DFT results

At the r2SCAN+rVV10 level, La4SiSe2S in P2/m shows a reflectance at a wavelength of 450 nm of 25 %, a reflectance at a wavelength of 550 nm of 25 %, a reflectance at a wavelength of 633 nm of 28 % and a reflectance at a wavelength of 650 nm of 29 %.

According to r2SCAN meta-GGA, ScAgInSn in Pmmm has a reflectance at a wavelength of 450 nm of 55 %, a reflectance at a wavelength of 550 nm of 64 %, a reflectance at a wavelength of 633 nm of 65 % and a reflectance at a wavelength of 650 nm of 65 %.

According to r2SCAN+U+rVV10, Cs2AgCuBr4Cl2 in I4/mmm has a reflectance at a wavelength of 450 nm of 6 %, a reflectance at a wavelength of 550 nm of 20 %, a reflectance at a wavelength of 633 nm of 15 % and a reflectance at a wavelength of 650 nm of 14 %.

At the r2SCAN meta-GGA level, SrZn3 in Pmmn shows a reflectance at a wavelength of 450 nm of 55 %, a reflectance at a wavelength of 550 nm of 68 %, a reflectance at a wavelength of 633 nm of 71 % and a reflectance at a wavelength of 650 nm of 71 %.

According to r2SCAN meta-GGA, SrRh6Sn6 in Immm has a reflectance at a wavelength of 450 nm of 46 %, a reflectance at a wavelength of 550 nm of 47 %, a reflectance at a wavelength of 633 nm of 54 % and a reflectance at a wavelength of 650 nm of 55 %.

At the r2SCAN meta-GGA level, Hf3ZnN in C2/m shows a reflectance at a wavelength of 450 nm of 49 %, a reflectance at a wavelength of 550 nm of 52 %, a reflectance at a wavelength of 633 nm of 51 % and a reflectance at a wavelength of 650 nm of 51 %.

According to r2SCAN meta-GGA, La2TaIr3Si4 in P-4m2 has a reflectance at a wavelength of 450 nm of 46 %, a reflectance at a wavelength of 550 nm of 46 %, a reflectance at a wavelength of 633 nm of 49 % and a reflectance at a wavelength of 650 nm of 50 %.

According to r2SCAN meta-GGA, HfZr3Pt2 in P4mm has a reflectance at a wavelength of 450 nm of 57 %, a reflectance at a wavelength of 550 nm of 59 %, a reflectance at a wavelength of 633 nm of 63 % and a reflectance at a wavelength of 650 nm of 62 %.

At the r2SCAN meta-GGA level, Zr6AuIn in Pm-3 shows a reflectance at a wavelength of 450 nm of 61 %, a reflectance at a wavelength of 550 nm of 65 %, a reflectance at a wavelength of 633 nm of 73 % and a reflectance at a wavelength of 650 nm of 73 %.

According to r2SCAN meta-GGA, ZrTi3C2Sb2 in P3m1 has a reflectance at a wavelength of 450 nm of 42 %, a reflectance at a wavelength of 550 nm of 51 %, a reflectance at a wavelength of 633 nm of 57 % and a reflectance at a wavelength of 650 nm of 57 %.

According to r2SCAN+rVV10, SrCa2P in R-3m has a reflectance at a wavelength of 450 nm of 23 %, a reflectance at a wavelength of 550 nm of 23 %, a reflectance at a wavelength of 633 nm of 34 % and a reflectance at a wavelength of 650 nm of 39 %.

According to r2SCAN meta-GGA, Sr3Au4Al2 in C2/m has a reflectance at a wavelength of 450 nm of 54 %, a reflectance at a wavelength of 550 nm of 58 %, a reflectance at a wavelength of 633 nm of 59 % and a reflectance at a wavelength of 650 nm of 60 %.

At the r2SCAN meta-GGA level, Ca2Ag3Zn5 in P-4m2 shows a reflectance at a wavelength of 450 nm of 74 %, a reflectance at a wavelength of 550 nm of 82 %, a reflectance at a wavelength of 633 nm of 83 % and a reflectance at a wavelength of 650 nm of 83 %.

At the r2SCAN meta-GGA level, MgRh2Ge in P4/mmm shows a reflectance at a wavelength of 450 nm of 52 %, a reflectance at a wavelength of 550 nm of 49 %, a reflectance at a wavelength of 633 nm of 48 % and a reflectance at a wavelength of 650 nm of 48 %.

At the r2SCAN meta-GGA level, Ca6TaO8 in Fm-3m shows a reflectance at a wavelength of 450 nm of 8 %, a reflectance at a wavelength of 550 nm of 5 %, a reflectance at a wavelength of 633 nm of 3 % and a reflectance at a wavelength of 650 nm of 2 %.

According to r2SCAN meta-GGA, Dy2MgSi2 in P4/mbm has a reflectance at a wavelength of 450 nm of 48 %, a reflectance at a wavelength of 550 nm of 49 %, a reflectance at a wavelength of 633 nm of 46 % and a reflectance at a wavelength of 650 nm of 45 %.

According to r2SCAN meta-GGA, Ca2Ni4GeSi in P-3m1 has a reflectance at a wavelength of 450 nm of 51 %, a reflectance at a wavelength of 550 nm of 42 %, a reflectance at a wavelength of 633 nm of 51 % and a reflectance at a wavelength of 650 nm of 52 %.

At the r2SCAN meta-GGA level, Au7In3 in P-3c1 shows a reflectance at a wavelength of 450 nm of 72 %, a reflectance at a wavelength of 550 nm of 73 %, a reflectance at a wavelength of 633 nm of 73 % and a reflectance at a wavelength of 650 nm of 73 %.

At the r2SCAN meta-GGA level, ScHf in Pmmn shows a reflectance at a wavelength of 450 nm of 56 %, a reflectance at a wavelength of 550 nm of 55 %, a reflectance at a wavelength of 633 nm of 49 % and a reflectance at a wavelength of 650 nm of 48 %.

According to r2SCAN meta-GGA, LaCuIn4 in Cmcm has a reflectance at a wavelength of 450 nm of 62 %, a reflectance at a wavelength of 550 nm of 64 %, a reflectance at a wavelength of 633 nm of 67 % and a reflectance at a wavelength of 650 nm of 67 %.

According to r2SCAN meta-GGA, LaPt3Cu2 in P6/mmm has a reflectance at a wavelength of 450 nm of 55 %, a reflectance at a wavelength of 550 nm of 61 %, a reflectance at a wavelength of 633 nm of 61 % and a reflectance at a wavelength of 650 nm of 61 %.

At the r2SCAN meta-GGA level, Ca2MgIr3 in P63/mmc shows a reflectance at a wavelength of 450 nm of 56 %, a reflectance at a wavelength of 550 nm of 58 %, a reflectance at a wavelength of 633 nm of 62 % and a reflectance at a wavelength of 650 nm of 62 %.

At the r2SCAN+rVV10 level, CeYbSe3 in Cmcm shows a reflectance at a wavelength of 450 nm of 25 %, a reflectance at a wavelength of 550 nm of 26 %, a reflectance at a wavelength of 633 nm of 28 % and a reflectance at a wavelength of 650 nm of 28 %.

According to r2SCAN meta-GGA, Sc5SeS4 in Immm has a reflectance at a wavelength of 450 nm of 21 %, a reflectance at a wavelength of 550 nm of 63 %, a reflectance at a wavelength of 633 nm of 75 % and a reflectance at a wavelength of 650 nm of 77 %.